Computed values

solid Hf(C7H7)(C5H5) (C7H7 has SMILES C1=CC=C[CH-]C=C1), molecular crystal, space group Pnma, 4 formula units per primitive cell, hypothetical packing copied from the Zr analogue
functional: PBE0-D4//rev-vdW-DF2
remark: the same calculation in rev-vdW-DF2 missed its lab check on differences between like compounds
static sublimation energy (no vibrations): 92.8 kJ/mol
sublimation enthalpy at 298 K: 86.7 kJ/mol
D4 dispersion part of the static sublimation energy: 89.9 kJ/mol

solid-phase Fe(PH3)(CO)4, molecular crystal, space group Cc, 2 formula units per primitive cell
functional: r²SCAN+rVV10//rev-vdW-DF2
remark: the same calculation in rev-vdW-DF2 missed its lab check on differences between like compounds
static sublimation energy (no vibrations): 86.6 kJ/mol
sublimation enthalpy at 298 K: 80.4 kJ/mol

solid Si6O7Cl10 (SMILES Cl[Si]1(Cl)O[Si](Cl)(Cl)O[Si]2(Cl)O[Si](Cl)(Cl)O[Si](Cl)(Cl)O[Si](Cl)(O1)O2), crystal of discrete molecules packed in P21/m, 2 f.u. in the primitive cell
functional: r²SCAN+rVV10//rev-vdW-DF2
remark: the same calculation in rev-vdW-DF2 missed its lab check on differences between like compounds
static sublimation energy (no vibrations): 148.5 kJ/mol
sublimation enthalpy at 298 K (estimated as the static energy minus 2RT): 143.5 kJ/mol

solid Ga(NMe3)H3, molecular crystal, space group R3
functional: r²SCAN+rVV10//rev-vdW-DF2
remark: the same calculation in rev-vdW-DF2 missed its lab check on differences between like compounds
static sublimation energy (no vibrations): 68.5 kJ/mol
sublimation enthalpy at 298 K: 63.6 kJ/mol

solid Rh(C6H4F3)(PMe3)(C2H4) (C6H4F3 has SMILES FC(F)(F)[c-]1cccc1), molecular crystal, space group Pbca, Z = 8
functional: PBE0-D4//rev-vdW-DF2
remark: the same calculation in rev-vdW-DF2 missed its lab check on differences between like compounds
static sublimation energy (no vibrations): 96.4 kJ/mol
sublimation enthalpy at 298 K (estimated as the static energy minus 2RT): 91.5 kJ/mol
D4 dispersion part of the static sublimation energy: 96.2 kJ/mol

sublimation 1/4 Zn4(dmae)4(Me)4(s) → ZnC5H13NO(g), crystal of discrete molecules packed in P42/n, 2 f.u. in the primitive cell
functional: PBE0-D4//rev-vdW-DF2
remark: the same calculation in rev-vdW-DF2 missed its lab check on differences between like compounds
static sublimation energy (no vibrations): 131.9 kJ/mol
sublimation enthalpy at 298 K: 127.1 kJ/mol

solid copper 2,4-pentanedionate (Cu(C5H7O2)2), crystal of discrete molecules packed in P21/c, 2 f.u. in the primitive cell
functional: PBE0-D4//rev-vdW-DF2
remark: the same calculation in rev-vdW-DF2 missed its lab check on differences between like compounds
static sublimation energy (no vibrations): 126.2 kJ/mol
sublimation enthalpy at 298 K: 121.8 kJ/mol
D4 dispersion part of the static sublimation energy: 119.3 kJ/mol

solid Zr(C5Me5)(CH6B)3 (CH6B has SMILES [BH3-]C), molecular crystal, space group P43, 4 formula units per primitive cell
functional: PBE0-D4//rev-vdW-DF2
remark: the same calculation in rev-vdW-DF2 missed its lab check on differences between like compounds
static sublimation energy (no vibrations): 94.7 kJ/mol
sublimation enthalpy at 298 K (estimated as the static energy minus 2RT): 89.7 kJ/mol
D4 dispersion part of the static sublimation energy: 105.4 kJ/mol

the sublimation 1/2 Zn2(C7H14NS2)4(s) → ZnC14H28N2S4(g) (C7H14NS2 has SMILES CCCCCCNC(=S)[S-]), molecular crystal, space group P-1, 1 formula unit per primitive cell
functional: r²SCAN-D4//rev-vdW-DF2
remark: the same calculation in rev-vdW-DF2 missed its lab check on differences between like compounds
static sublimation energy (no vibrations): 204.4 kJ/mol
sublimation enthalpy at 298 K (estimated as the static energy minus 2RT): 199.5 kJ/mol

solid Al(C11H24N3)3 (C11H24N3 has SMILES CCN(CC)C(=NC(C)C)[N-]C(C)C), molecular solid, C2/c, 2 f.u. per primitive cell, assumed isostructural with the indium analogue
functional: rev-vdW-DF2
remark: this method missed its lab check on differences between like compounds; this functional's sublimation energies depend on the pseudopotentials
static sublimation energy (no vibrations): 161.0 kJ/mol
sublimation enthalpy at 298 K (estimated as the static energy minus 2RT): 156.0 kJ/mol
energy to separate the crystal into unrelaxed molecules: 174.6 kJ/mol
energy change of a free molecule on relaxing from its shape in the crystal: -13.6 kJ/mol

solid Ru(C5H5)(CO)2Cl, molecular crystal, space group P21/c, 4 formula units per primitive cell
functional: rev-vdW-DF2
remark: this method missed its lab check on differences between like compounds; this functional's sublimation energies depend on the pseudopotentials
static sublimation energy (no vibrations): 101.2 kJ/mol
sublimation enthalpy at 298 K: 95.7 kJ/mol
energy to separate the crystal into unrelaxed molecules: 104.7 kJ/mol
energy change of a free molecule on relaxing from its shape in the crystal: -3.5 kJ/mol

solid Hf(C5H5)2Cl2, molecular crystal, space group P-1, 4 formula units per primitive cell, hypothetical packing copied from the Zr analogue
functional: rev-vdW-DF2
remark: this method missed its lab check on differences between like compounds; this functional's sublimation energies depend on the pseudopotentials
static sublimation energy (no vibrations): 113.6 kJ/mol
sublimation enthalpy at 298 K: 108.4 kJ/mol
energy to separate the crystal into unrelaxed molecules: 116.8 kJ/mol
energy change of a free molecule on relaxing from its shape in the crystal: -3.2 kJ/mol